DFT results

Task: estimate the PET-OMat-S (machine-learned potential) result for Cs3K9In2As6 (Pm, #6).
Answer: E_form -0.39 eV per atom

Q: What does rev-vdW-DF2 give for InGaAl3Sb5 (Cm)?
A: The mh* (harmonic average over directions) is 0.085 m_e and the energy of mixing ΔE_mix (reference states: Ga2Al3Sb5 and In2Al3Sb5, both in space group Imm2) is 1.869 meV per atom.

Task: estimate the CHGNet 0.3.0 (machine-learned potential) result for CdZn2Te3 (P3m1).
Answer: cell volume per atom 31.6 Å³ per atom

Task: estimate the DFT-PBE result for NaLiI6O16 (P-4, #81).
Answer: lattice parameter a 8.091 Å and c lattice constant 6.029 Å

Q: What does DFT (LDA) give for an ultrathin sheet of MoPBr (R3m, #160) (2-layer-thick film) (remark: doubtful)?
A: The workfunction is 3.85 eV.

Task: estimate the DFT-r2SCAN result for a neutral missing Li atom (Va(Li)) (6-fold site) in Li2MnV3O8 (R3, #146) (pure-element reservoirs, 28-atom supercell) (remark: doubtful: it includes the strain energy of another functional's geometry).
Answer: E_form 3.71 eV

Q: What does PET-MAD-S 1.6 (machine-learned potential) give for a (0 1 0)-oriented HfMoP2 surface (Imm2, #44) (slab thickness = 5.1 Å)?
A: The surface energy per unit area is 2.50 J/m².

Q: What does DFT-PBE give for the (11-20) surface of MgPtO2 (R-3m) (4.5 Å film)?
A: The surface energy per unit area is 0.92 J/m².